Computed values

[r²SCAN+rVV10] AsP [C2/m]: 4s-projected electron count per As site in the occupied bands = 1.8, mean energy of the filled arsenic 4s states measured from the Fermi level = -11.13 eV, 4p-projected electron count per As site in the occupied bands = 3.1, mean energy of the filled arsenic 4p states measured from the Fermi level = -4.33 eV, 3p-projected electron count per P site in the occupied bands = 3.3, mean energy of the filled phosphorus 3p states measured from the Fermi level = -4.67 eV
[r²SCAN] Ca2Pd3AgGe4 [P-4m2]: 4d-projected electron count per Pd site in the occupied bands = 9.3, mean energy of the filled palladium 4d states measured from the Fermi level = -3.65 eV, 4d-projected electron count per Ag site in the occupied bands = 9.7, mean energy of the filled silver 4d states measured from the Fermi level = -5.49 eV, 4s-projected electron count per Ge site in the occupied bands = 1.6, mean energy of the filled germanium 4s states measured from the Fermi level = -8.73 eV